1. Sn3S5Se in P31m, sheet, 2 layers: HISS computed band gap 2.49 eV
2. Li2MgZrSeS3 in Pm: GGA-PBEsol energy of formation -1.46 eV/atom
3. Mg2HfGa5 in I4/mmm, (100) surface, 6.0 Å film: HISS density of states within about 0.2 eV of the Fermi level 0.437 states/eV per atom
4. FeAs, slab model of the (001) surface, roughly 9 Å in thickness, outermost As sites occupied by Bi: HSE net moment 1.17 μB/atom
5. In<sub>4</sub>P<sub>3</sub>Sb in #1, neutral point defect V<sub>In</sub> (site 3 of 4), relative to the pure elements, supercell of 32 atoms: LDA (remark: doubtful: it includes the strain energy of another functional's geometry) defect formation energy 2.62 eV
6. In<sub>2</sub>AsSb in #129, (100) face, film 8.5 angstroms in thickness: r²SCAN mean distance to the nearest neighbour 2.817 Å, distance between the film's outermost nuclei 6.315 Å, shortest distance between two atoms 2.624 Å
7. ZnIn<sub>4</sub>P<sub>4</sub>S in #160, (11-20) face, film 4.1 angstroms in thickness: r²SCAN electron affinity 3.58 eV
8. D03 Fe<sub>3</sub>Ga in #225, point defect Be<sub>Fe</sub> (next to 4 Fe and 4 Ga), 1/24 substitution: GGA-PBEsol density of states within about 0.4 eV of the Fermi level 0.920 states/eV per atom, spin polarisation near the Fermi level -22.70 %, net spin moment of the cell 44.36 μB, largest spin moment on one atom 2.392 μB
9. LiInRh<sub>4</sub>O<sub>8</sub> in #216: rev-vdW-DF2 computed widest gap near the Fermi level 0.491 eV, computed gap between filled and empty levels 0.491 eV
10. YbFe<sub>2</sub>Ge<sub>2</sub> in #139, (100) face, film 3.9 angstroms in thickness: HISS work function 4.37 eV
11. Ga4Al3N5P2 in Cm, neutral Al vacancy (site 1 of 3), 28-atom cell: GGA-PBEsol (remark: doubtful) net spin moment of the cell 0.241 μB, largest spin moment on one atom 0.059 μB
12. La<sub>2</sub>YNi in #99: HSE computed band gap 0.00 eV